a-InGaZnO4 terminated by OH at an areal density of 6.9 nm⁻², band of the skeletal bend at Si bonded to four O (mixed with the skeletal bend at O bonded to C and Si; the lower in wavenumber of 2 such; 5 modes per cell) at the reacting site after the step O-H* + Si(OEt)4 → O-Si(OEt)3* + EtOH, 1.2 nm² cell by r²SCAN+rVV10 (remark: one small patch, and a learned potential made the glass; the product may have lower forms; less sure, as it couples to atoms that were held) => portion of the band attributable to the stated motion 33 %
α-cristobalite SiO2(101) with 4.9 single silanols per nm², band of the skeletal bend at CH bonded to two C and Hf (mixed with the bend of CH bonded to two C and Hf; skeletal bend at Hf bonded to 11 C and O; the higher in wavenumber of 2 such; 4 modes per cell) at the reacting site after the step O-H* + HfCp2Me2 → O-Hf(C5H5)2Me* + CH4, 1.6 nm² cell by r²SCAN+rVV10 (remark: the product may have lower forms) => portion of the band attributable to the stated motion 59 %